Simulation summary

r²SCAN run on Y5Ge2Sn2 (Cmce), disordered solid solution (remark: The cell didn't keep the structure that is given, since it was strained by 5%, so its values are those of a distorted form) finished: average length of the yttrium–germanium bonds in this structure = 3.07 Å, average length of the yttrium–tin bonds in this structure = 3.19 Å, mean Ge–Ge bond distance in the given structure = 3.18 Å, average length of the germanium–tin bonds in this structure = 3.06 Å, mean Sn–Sn bond distance in the given structure = 2.94 Å
r2SCAN with HSE06 band edges run on InVO4 (Cmcm), Sn on In's site finished: transition level ε(+1/0) measured from the VBM = 3.81 eV, transition level ε(+1/0) measured down from the CBM = 0.90 eV, transition level ε(0/-1) measured from the VBM = 3.91 eV, transition level ε(0/-1) measured down from the CBM = 0.80 eV
HSE run on C (Fd-3m), N on C's site next to interstitial C (remark: shallow levels aren't counted) finished: highest stable q = 1 e, lowest stable charge state q_min = -1 e
r2SCAN+rVV10 run on TlBr3 (C2/m) finished: exfoliation energy = 11.9 meV/Å^2, E_exf = 61 meV atom⁻¹, single-layer ionization energy (IE) = 7.59 eV
r²SCAN run on TiNb4In (Cmmm), (110) surface, ending in In over Nb and, on the other side, ending in Nb over Nb and Ti finished: average surface energy of the two slab faces = 2.18 J/m2, isotropic part of the mean tensile surface stress = 2.1 N/m
r2SCAN with HSE06 band edges run on Föppl-structure Li2O2, C_O defect, in equilibrium with the phases into which the crystal would decompose (remark: further charges may be stable) finished: formation energy at the VBM for charge state +1 = 5.66 eV, formation energy at the VBM for charge state 0 = 6.79 eV, formation energy at the VBM for charge state -2 = 9.09 eV
r2SCAN+rVV10 run on GeSe2 (Fdd2), (111) surface, Se termination above Se and 2 Se and, on the other side, Se termination above Ge and Se finished: average surface energy of the two slab faces = 0.23 J/m2, isotropic part of the mean tensile surface stress = 0.2 N/m
r2SCAN+rVV10 run on Ba5P9 (Fdd2), (010) surface, ending in Ba over 2 P finished: work function = 2.35 eV